First-principles data

Q: What does PBE give for a 2D sheet of antimony trisulfide (Sb$_{2}$S$_{3}$) (remark: without LO-TO splitting)?
A: The highest Γ-point phonon frequency is 280 cm^-1.